First-principles data

crystal & system & method & remark & result \\
\hline
AlH2Cp adsorbed on Al/Ru-terminated RuAl(110) & - & rev-vdW-DF2 & this method missed its lab check; an adsorbate's ring lies on the surface, and has nearly left its metal & formation energy (against AlH2Cp(g)) -4.31 eV; formation energy (against Al(s), CH4(g) and H2(g)) 2.27 eV \\
CH$_{3}$CH$_{2}$CHC on Ir(100) & - & r2SCAN+rVV10//rev-vdW-DF2 & the same calculation in rev-vdW-DF2 missed its lab check & formation energy (against CH4(g) and H2(g)) 2.44 eV \\
interstitial Zn atom in the vicinity of the a-HfO$_{2}$/a-InGaZn$_{4}$O$_{7}$ interface & 5.9 Å into the amorphous HfO2 from interface 1, bonded to 5 O at charge +2, Fermi level at the VBM of amorphous InGaZn4O7, against hcp Zn & HSE & one site in one model; includes a wider rearrangement of the stack; not converged with the cell's size; a hybrid's energy for a metal is a doubtful reference; not checked against measurements & formation energy (charge +2) -4.96 eV \\
Al(CH$_{3}$) on Al-terminated D0₂₃-ZrAl$_{3}$(110) & - & r2SCAN+rVV10//rev-vdW-DF2 & the same calculation in rev-vdW-DF2 missed its lab check & formation energy (against Al(s), CH4(g) and H2(g)) 0.13 eV \\
CH3O adsorbed on Rh(211) precovered with 1.7 (EtCp) per nm² & 1.78 nm² cell & rev-vdW-DF2 & this method missed its lab check on clean surfaces & formation energy (against CH4(g), H2O(g) and H2(g)) 0.41 eV \\
Pt(cyclo[CH2CH2CHCHCH2CHCHCH]) adsorbed on Pt(111) & - & RPBE//rev-vdW-DF2 & the same calculation in rev-vdW-DF2 missed its lab check & formation energy (against Pt(s), CH4(g) and H2(g)) 9.44 eV \\
an O vacancy near the interface of GeO2 on Ge(001) & 0.4 Å into the amorphous GeO2 from interface 1, at a site bonded to 2 Ge, Fermi level at the VBM of Ge, against O2 molecules & r²SCAN & one site in one model; not converged with the cell's size; not checked against measurements & formation energy (charge +2) 4.39 eV \\
CHN(CH)CH$_{2}$CH$_{2}$N adsorbate on the Co/Si-terminated CoSi$_{2}$(110) facet & - & RPBE//rev-vdW-DF2 & the same calculation in rev-vdW-DF2 missed its lab check & formation energy (against CH4(g), NH3(g) and H2(g)) 6.05 eV \\
interstitial hydrogen near the interface between Al$_{2}$O$_{3}$ and Ge(001) & 5.8 Å into the amorphous Al2O3 from interface 2, the lower (001) face of Ge against Al2O3, bonded to 1 O at charge +1, bonded to 2 Al at charge -1, Fermi level at the VBM of Ge, against H2 molecules & HSE & one site in one model; its depth differs with its charge; not checked against measurements & formation energy (charge -1) 2.26 eV \\
Ta(NH3)Cp(CO)4 adsorbed on N-terminated ε-TaN(10-11) & - & RPBE//rev-vdW-DF2 & the same calculation in rev-vdW-DF2 missed its lab check & formation energy (against Ta(s), CH4(g), H2O(g), NH3(g) and H2(g)) 12.96 eV \\
near-interface C_Si centre for SiO$_{2}$ on the polar faces of 4H-SiC, interface model 3 & 1.6 Å into the 4H-SiC from interface 2, the C face, (000-1), of 4H-SiC against SiO2, at a site bonded to 4 C, Fermi level at the VBM of 4H-SiC, against graphite and Si & r²SCAN & one site in one model; not checked against measurements & formation energy (charge +2) 2.03 eV; formation energy (charge +1) 1.77 eV; formation energy (charge 0) 1.76 eV; formation energy (charge -1) 4.84 eV \\
atomic H adsorbed on Al-terminated γ-TiAl(110) precovered with 3.7 CH3CH(CH3)O per nm² & A = 1.37 nm² & RPBE//rev-vdW-DF2 & the same calculation in rev-vdW-DF2 missed its lab check on clean surfaces; the search may have missed a lower arrangement of the layer & formation energy (against H2(g)) -0.56 eV; change in adsorption energy from the clean surface (positive if weaker) -0.16 eV \\
SiH2CH3 adsorbed on Si-terminated MnP-type RhSi(011) (axes b < a < c) precovered with 4.4 PF3 per nm² & A = 1.58 nm² & rev-vdW-DF2 & this method missed its lab check on clean surfaces & formation energy (against CH4(g), SiH4(g) and H2(g)) -0.23 eV; change in adsorption energy from the clean surface (positive if weaker) 0.79 eV \\
interstitial H near the interface of monoclinic ZrO2(001) on amorphous SiO2 & 0.7 Å into the amorphous SiO2 from interface 1, bonded to 1 O at charge +1, bonded to 1 Si at charge -1, Fermi level at the VBM of monoclinic ZrO2, against H2 molecules & HSE & one site in one model; not checked against measurements & formation energy (charge 0) 2.41 eV; formation energy (charge -1) 4.59 eV \\
N on O's site in amorphous Ga-Zn oxide (Ga:Zn = 2:1) & mean over 6 sites with 3 Ga + 1 Zn around the defect's anion, Fermi level at the conduction band minimum, against ½N2 and ½O2 & HSE & a learned potential made the glass; not checked against measurements, and a related check on crystals missed & formation energy (charge -1) 3.18 eV \\
N on O's site near the interface of amorphous Al2O3 on amorphous In3GaZn2O8 & 0.2 Å into the amorphous Al2O3 from interface 1, at a site bonded to 3 Al, Fermi level at the VBM of amorphous In3GaZn2O8, against N2 molecules and O2 molecules & r²SCAN & one site in one model; not converged with the cell's size; not checked against measurements & formation energy (charge +2) 4.08 eV \\
a-InGaZnO$_{4}$:O_i & at a site where it rests at charge 0 as a peroxide ion, with O bonded to Ga at 1.86 Å, and O bonded to Zn at 2.01 Å, In at 2.15 Å, Fermi level at the conduction band minimum, against ½O2 & HSE06 (relaxed in HSE06) & a learned potential made the glass; not checked against measurements, and a related check on crystals missed; one site in one model; a lower form of another sort isn't counted & formation energy (charge -1) 0.27 eV \\
SiHI$_{2}$ on the Co-precovered (20.5 atoms nm⁻²), Co/Si-terminated CoSi(100) surface & A = 1.17 nm² & RPBE//rev-vdW-DF2 & the same calculation in rev-vdW-DF2 missed its lab check on clean surfaces; an adsorbed state may be short-lived & formation energy (against HI(g), SiH4(g) and H2(g)) -2.57 eV; change in adsorption energy from the clean surface (positive if weaker) -0.09 eV \\
TaI* on Al-terminated Al$_{3}$Ta(110) precovered with 17.2 Al*/nm² & A = 1.4 nm² & r2SCAN+rVV10//rev-vdW-DF2 & the same calculation in rev-vdW-DF2 missed its lab check on clean surfaces; the surface itself rearranges; an adsorbed state may be short-lived & formation energy (against Ta(s), HI(g) and H2(g)) -0.08 eV; change in adsorption energy from the clean surface (positive if weaker) 0.12 eV \\
an N vacancy near the interface of Si3N4 on Si(111) & 5.4 Å into the amorphous Si3N4 from interface 1, at a site bonded to 3 Si, Fermi level at the VBM of Si, against N2 molecules & HISS & one site in one model; the defect moves or rebonds away from this site; not checked against measurements & formation energy (charge -1) 4.51 eV \\
interstitial C near the interface of amorphous HfO2 on amorphous In3GaZn2O8 & 0.9 Å into the amorphous In3GaZn2O8 from interface 2, bonded to 3 O at charge +4, bonded to 1 In + 2 O at charge +2, Fermi level at the VBM of amorphous In3GaZn2O8, against graphite & r²SCAN & one site in one model; includes a wider rearrangement of the stack; not converged with the cell's size; not checked against measurements & formation energy (charge +3) -1.19 eV \\
SiH$_{2}$CH$_{3}$ adsorbed on the Ti-precovered Si-terminated C54-TiSi$_{2}$(111) surface (17.6 Ti/nm²) & A = 1.36 nm² & optB88-vdW//rev-vdW-DF2 & the same calculation in rev-vdW-DF2 missed its lab check on clean surfaces; the program warned about an electronic state; an adsorbed state may be short-lived & formation energy (against CH4(g), SiH4(g) and H2(g)) -1.75 eV; change in adsorption energy from the clean surface (positive if weaker) -1.51 eV \\
I-precovered Mo(321) (6.3 I per nm²) with adsorbed BH$_{2}$ & A = 1.11 nm² & r2SCAN+rVV10//rev-vdW-DF2 & the same calculation in rev-vdW-DF2 missed its lab check on clean surfaces & formation energy (against BH3(g) and H2(g)) -2.36 eV; change in adsorption energy from the clean surface (positive if weaker) 0.60 eV \\
SiH$_{3}$SiHSiH$_{3}$ adsorbate on the Si termination of TiSi(210) (axis convention b < c < a) & - & optB88-vdW//rev-vdW-DF2 & the same calculation in rev-vdW-DF2 missed its lab check; an adsorbate has partly split & formation energy (against SiH4(g) and H2(g)) -2.10 eV \\
Rh(CO)$_{2}$ on Al/Rh-terminated RhAl(110) with 5.9 preadsorbed Al(CH$_{3}$) per nm² & A = 1.01 nm² & RPBE//rev-vdW-DF2 & the same calculation in rev-vdW-DF2 missed its lab check on clean surfaces & formation energy (against Rh(s), CH4(g), H2O(g) and H2(g)) 3.35 eV; change in adsorption energy from the clean surface (positive if weaker) 0.52 eV \\
C vacancy near the Al$_{2}$O$_{3}$/4H-SiC(0001) interface & 1.4 Å into the 4H-SiC from interface 1, the Si face, (0001), of 4H-SiC against Al2O3, at a site bonded to 4 Si, Fermi level at the VBM of 4H-SiC, against graphite & r²SCAN & one site in one model; the defect moves or rebonds away from this site; not converged with the cell's size; not checked against measurements & formation energy (charge +4) 1.91 eV; formation energy (charge +3) 1.72 eV \\
SiH$_{3}$SiHSiH$_{3}$ adsorbed on (112)-oriented, Si-terminated tetragonal WSi$_{2}$ after predeposition of 9.6 Si atoms per nm² & A = 1.24 nm² & RPBE//rev-vdW-DF2 & the same calculation in rev-vdW-DF2 missed its lab check on clean surfaces; the surface itself rearranges & formation energy (against SiH4(g) and H2(g)) -0.06 eV; change in adsorption energy from the clean surface (positive if weaker) 0.25 eV \\
V_Ge near the interface of SiO$_{2}$ on a strain-relaxed Si$_{0.25}$Ge$_{0.75}$(001) substrate & 3.3 Å from interface 2 into the Si$_{0.25}$Ge$_{0.75}$, site bonded to 3 Ge plus 1 Si, E$_{F}$ at Si$_{0.25}$Ge$_{0.75}$ valence-band top, chemical potential from Ge & r²SCAN & one site in one model; a nearby site is lower; a lower state of another sort isn't counted; not checked against measurements & formation energy (charge 0) 3.17 eV; formation energy (charge -1) 3.14 eV; formation energy (charge -2) 3.56 eV \\
substitutional Zn on an Hf site near the amorphous HfO$_{2}$/amorphous InGaZnO$_{4}$ interface & a-HfO$_{2}$ side of interface 2, 1.3 Å in, bonded to 6 O, E$_{F}$ = E$_{VBM}$ of amorphous InGaZnO$_{4}$, against elemental hcp Zn and hcp Hf & r²SCAN & one site in one model; not checked against measurements & formation energy (charge -1) 10.29 eV; formation energy (charge -2) 11.36 eV \\
interstitial H atom in the vicinity of the a-Y$_{2}$O$_{3}$/a-SiO$_{2}$ interface & 3.7 Å inside a-Y$_{2}$O$_{3}$ from interface 1, coordinated by 1 O (q = +1) or 3 Y (q = -1), E$_{F}$ = E$_{V}$ of a-Y$_{2}$O$_{3}$, H$_{2}$ molecule reference & HISS & one site in one model; includes a wider rearrangement of the stack; the H stays a proton, with its electrons on the stack's own atoms; not checked against measurements & formation energy (charge 0) 1.77 eV \\
Si-terminated NiSi$_{2}$(111) with 10.4 Si per nm² preadsorbed plus adsorbed atomic H & A = 1.15 nm² & optB88-vdW//rev-vdW-DF2 & the same calculation in rev-vdW-DF2 missed its lab check on clean surfaces & formation energy (against H2(g)) -0.58 eV; change in adsorption energy from the clean surface (positive if weaker) -0.28 eV \\
CH3O adsorbed on Ru(0001) precovered with 1.3 dmpd per nm² & 1.59 nm² cell, dmpd: 2,4-dimethylpentadienyl & RPBE//rev-vdW-DF2 & the same calculation in rev-vdW-DF2 missed its lab check on clean surfaces & formation energy (against CH4(g), H2O(g) and H2(g)) 1.33 eV \\